{"formula": "GaN", "case": "Mn_Ga–B_Ga, charge +1, spin 3/2, about C1 symmetry, nucleus: Ga with 4 N at 1.93 to 2.00 Å, 3.25 Å from the atom with the most spin", "xc": "r2SCAN on HSE06 geometries", "e²qQ/h for ⁶⁹Ga [MHz]": 15.7, "spin-up minus spin-down electron count in the atom's Voronoi cell [electrons]": 0.011}